Relaxed structures from a DFT study of these cases:
- perovskite CaTiO3 with 1 Na for Ca and 1 Ta for Ti in 8 formula units; one quasi-random cell, stress-free
- perovskite NaTaO3; stress-free

They can include metastable forms, forms that only their symmetry keeps from distorting, and reference structures, such as a clean host or a free molecule. Many lattices were held, and may come from another functional. Learned potentials proposed many of the starting structures, and made any amorphous part.

A crystal, started in the perovskite structure (7 Ca, 1 Na, 24 O, 1 Ta and 7 Ti atoms), loosely relaxed in PBEsol with the lattice free:
40
Lattice="7.6264 0.0711 0.0016 0.0711 7.6635 -0.0073 0.0016 -0.0074 7.6159" pbc="T T T"
O 1.618 0.036 1.484
O 0.067 5.436 1.509
O 3.837 1.652 1.6
O 5.424 3.931 1.586
Ti 1.947 1.9 1.923
Ti 5.817 1.891 1.915
Ti 5.77 5.736 1.887
Ta 1.971 5.778 1.903
O 6.046 0.078 2.148
O 0.038 2.323 2.109
O 2.295 3.865 2.218
O 3.888 6.163 2.237
Na 0.089 0.145 3.84
Ca 4.055 0.208 3.827
O 2.143 1.59 3.779
O 5.431 2.204 3.79
Ca 0.217 3.895 3.846
Ca 4.025 4.005 3.84
O 6.02 5.434 3.778
O 1.583 5.988 3.794
O 3.884 6.109 5.347
O 6.007 0.072 5.443
O 2.249 3.884 5.361
O 0.034 2.276 5.472
Ti 1.905 1.847 5.733
Ti 5.787 1.906 5.681
Ti 1.976 5.702 5.698
Ti 5.762 5.757 5.705
O 3.844 1.679 5.963
O 5.458 3.91 5.983
O 0.08 5.461 6.036
O 1.661 0.029 6.077
Ca 3.749 7.61 7.547
O 6.07 1.772 7.598
O 1.759 2.336 7.592
Ca 3.772 3.571 7.58
Ca 7.468 3.711 7.577
O 2.431 5.515 7.591
O 5.553 6.167 7.596
Ca 7.519 7.53 7.551

A crystal, started in the perovskite structure (7 Ca, 1 Na, 24 O, 1 Ta and 7 Ti atoms), relaxed in PBEsol with the lattice free:
40
Lattice="7.6585 -0.0006 -0.0733 -0.0006 7.619 0.0019 -0.0733 0.0019 7.6305" pbc="T T T"
Ca 3.626 3.766 0.059
Ca 7.487 3.779 0.091
O 3.842 1.579 1.549
O 5.492 3.799 1.468
O 3.83 6.048 1.511
O 1.518 0.014 1.6
Ti 5.664 1.944 1.825
Ti 1.822 1.925 1.933
Ta 1.885 5.74 1.899
Ti 5.739 5.777 1.863
O 2.344 3.811 2.104
O 0.017 2.286 2.172
O 0.001 5.318 2.211
O 5.939 7.6 2.157
Ca 3.98 0.066 3.603
Na 0.028 0.068 3.743
O 5.425 2.189 3.747
O 5.403 5.404 3.743
O 2.252 1.637 3.77
O 2.305 6.024 3.79
Ca 7.378 3.787 3.906
Ca 3.683 3.783 4.01
O 1.68 3.824 5.295
O -0.03 1.66 5.447
O -0.02 5.976 5.414
O 5.357 7.616 5.474
Ti 1.811 1.897 5.692
Ti 5.665 1.91 5.674
Ti 1.785 5.731 5.664
Ti 5.629 5.704 5.686
O 6.038 3.806 5.863
O 3.805 2.197 5.976
O 3.806 5.412 6.017
O 2.081 0.002 6.074
Ca 0.018 0.028 7.362
Ca 3.951 0.035 7.436
O 6.006 1.61 7.562
O 1.582 2.252 7.596
O 1.538 5.371 7.594
O 6.04 5.993 7.567

A crystal, started in the perovskite structure (7 Ca, 1 Na, 24 O, 1 Ta and 7 Ti atoms), relaxed in r2SCAN+rVV10 with the lattice free:
40
Lattice="7.6579 -0.0003 -0.0648 -0.0003 7.6273 0.0012 -0.0648 0.0012 7.6365" pbc="T T T"
Ca 3.64 3.77 0.056
Ca 7.492 3.783 0.089
O 5.494 3.805 1.491
O 3.829 6.055 1.521
O 1.521 0.012 1.613
O 3.842 1.583 1.561
Ti 5.675 1.94 1.836
Ti 1.827 1.922 1.927
Ta 1.887 5.746 1.903
Ti 5.745 5.782 1.867
O 2.336 3.818 2.106
O 0.019 2.282 2.174
O 0.003 5.332 2.214
O 5.953 7.61 2.166
Ca 3.98 0.062 3.619
Na 0.039 0.062 3.748
O 2.246 1.64 3.777
O 5.428 2.188 3.758
O 5.402 5.42 3.754
O 2.301 6.025 3.795
Ca 7.391 3.79 3.911
Ca 3.693 3.788 4.007
O 1.683 3.828 5.314
O -0.026 1.66 5.446
O -0.015 5.984 5.412
O 5.369 7.625 5.488
Ti 1.822 1.894 5.687
Ti 5.677 1.909 5.679
Ti 1.794 5.737 5.67
Ti 5.641 5.713 5.688
O 6.033 3.811 5.873
O 3.808 2.19 5.981
O 3.811 5.428 6.023
O 2.086 0.001 6.073
Ca 0.023 0.031 7.378
Ca 3.952 0.035 7.448
O 6.008 1.622 7.575
O 1.587 2.242 7.607
O 1.544 5.388 7.604
O 6.044 5.995 7.583

A crystal, started in the perovskite structure (7 Ca, 1 Na, 24 O, 1 Ta and 7 Ti atoms), relaxed in LDA with the lattice free:
40
Lattice="7.5703 0.0006 -0.0806 0.0006 7.5417 0.0012 -0.0804 0.0012 7.5616" pbc="T T T"
Ca 3.58 3.725 0.057
Ca 7.394 3.738 0.09
O 5.417 3.772 1.439
O 3.785 1.553 1.526
O 3.783 6.009 1.487
O 1.466 0.018 1.592
Ti 5.622 1.907 1.807
Ti 5.673 5.7 1.83
Ti 1.813 1.902 1.889
Ta 1.86 5.68 1.883
O 2.331 3.771 2.094
O 5.88 7.534 2.146
O 0.004 2.28 2.161
O -0.01 5.247 2.202
Ca 3.944 0.062 3.542
Na 0.049 0.067 3.699
O 2.226 1.609 3.742
O 5.344 2.181 3.709
O 5.323 5.35 3.704
O 2.284 5.973 3.762
Ca 7.285 3.746 3.869
Ca 3.636 3.748 3.985
O 1.643 3.784 5.241
O 5.271 0.001 5.41
O -0.044 1.63 5.387
O -0.036 5.93 5.356
Ti 1.808 1.868 5.618
Ti 5.61 1.886 5.606
Ti 1.778 5.668 5.616
Ti 5.577 5.651 5.616
O 5.964 3.771 5.808
O 3.744 2.182 5.93
O 2.052 0.001 6.039
O 3.746 5.351 5.968
Ca 0.022 0.031 7.28
Ca 3.923 0.035 7.356
O 5.931 1.59 7.488
O 1.539 2.234 7.535
O 1.497 5.305 7.525
O 5.966 5.951 7.495
